In3Al2P4As (0 1 0) surface (Imm2, #44), 8.1 Å film; HSE06 hybrid DFT; calculated band gap 1.7 eV
Co2PtNiCu4 intermetallic (P3m1, #156); HSE06 hybrid DFT; density of states within about 0.2 eV of the Fermi level 0.266 states/eV per atom; spin polarisation near the Fermi level -9.62 %; largest spin moment on one atom 2.132 μB
VCrFe2 intermetallic (F-43m, #216), (1 1 0) slab, 6.0 Å film; SOGGA (remark: doubtful); density of states within about 0.2 eV of the Fermi level 1.042 states/eV per atom; spin polarisation near the Fermi level -0.02 %; largest spin moment on one atom 2.010 μB
V5Ga2Si (vanadium gallium silicide) (Fmmm, #69), Va_Ga[0], 32-atom cell; r2SCAN+SOC; density of states within about 0.4 eV of the Fermi level 0.617 states/eV per atom